Computed values

Calculations on interstitial H near the interface of HfO2 on In-terminated InP(001) (0.1 Å into the amorphous HfO2 from interface 2, the lower cation-terminated (001) face of InP against HfO2, bonded to 1 O at charge +1, bonded to 1 O at charge -1) with HSE06 (remark: one site in one model) yield a M<sub>tot</sub> (spin) for charge state +1 of 0.00 Bohr magnetons, a distance from the H atom to its nearest bonded neighbor, O, in the +1 charge state of 0.966 Å and an IAO charge on the hydrogen atom (q = +1) of 0.37 e. With RPBE//r2SCAN+rVV10, we obtain for the etch reaction CuCl2(s) + 2 C2H6(g) → Cu(C2H5)2(g) + 2 HCl(g) of CuCl<sub>2</sub> (bulk) (C2/m) (remark: only r2SCAN+rVV10 has a lab check's verdict) an overall reaction energy, normalised to the number of atoms removed of 3.48 eV. With HSE06-D3//r2SCAN+rVV10, we obtain for AlMe3 adsorbed on α-cristobalite SiO2(101) with 4.9 OCH3 per nm² (coverage 0.61 × 10¹⁴ cm⁻², molecular state) (remark: not checked against measurements; counts from the monomer, though the vapour can be largely dimers; at best metastable, as a reacted form is lower in r2SCAN+rVV10) a ΔE<sub>ads</sub> (negative means binding) of -0.99 eV. With r2SCAN+rVV10, we obtain for a surface Al atom (bonded to 5 O; 0.9 Å below the surface's top heavy atom) of bare amorphous Al2O3 (remark: one small patch, and a learned potential made the glass) a min. Al-O bond distance of 1.77 Å and a max. Al-O bond distance of 1.97 Å. Calculations on atomic hydrogen on the bare TiC(100) surface (θ = 0.82 nm⁻²) with RPBE (remark: the same calculation in r2SCAN+rVV10 missed its lab check) yield a ΔE<sub>ads</sub> (negative means binding) of -2.63 eV and an E<sub>ads</sub> (vs. ½ H<sub>2</sub>) of -0.34 eV. Calculations on interstitial H in amorphous In-Ga-Zn oxide (In:Ga:Zn = 1:3:2) (charge -1, as a hydroxyl whose O is bonded to Zn at 2.03 Å, Zn at 2.14 Å, In at 2.37 Å, with the next O 1.6 Å from H) with r2SCAN (remark: a learned potential made the glass; this method's wavenumbers just missed their lab check) yield a harmonic O–H bond-stretching wavenumber of 2853 cm-1, a bond length d(O-H) of 1.009 Å and a Bader charge on H of 0.61 e. Calculations on Ni(cyclo[CCHCHCHCH])(CH2CHCH2) adsorbed on Al/Ni-terminated NiAl(110) precovered with 3.2 I per nm² (0.94 nm² surface supercell) with RPBE//rev-vdW-DF2 (remark: the same calculation in rev-vdW-DF2 missed its lab check on clean surfaces; the layer rearranges into a higher form than its reference, and a lower one may exist) yield an energy of formation from Ni(s), CH<sub>4</sub>(g) and H<sub>2</sub>(g) of 11.97 eV and an adsorption energy difference from the bare surface (positive if weaker) of 0.84 eV. Calculations on a Ga atom (neighbours O at 1.82, 1.90, 1.93 and 2.16 Å; H at 1.79 Å; nearest metal Zn at 2.99 Å; 1.79 Å from the defect) at an O vacancy holding one H (charge +1; as H on metal; the missing O was bonded to 1 In, 2 Ga and 1 Zn; nearest metals Ga at 1.9 Å, Zn at 2.1 Å, In at 2.3 Å, Ga at 2.5 Å and Ga at 2.9 Å) in amorphous InGaZnO4 with HSE06 ΔSCF on r2SCAN geometries (remark: not checked against measurements; a learned potential made the glass; without the cell's charged background, about 0.2 eV higher per unit of positive charge) yield a Ga 2p BE shift vs. mean Ga BE of the defect-free film of 0.23 eV.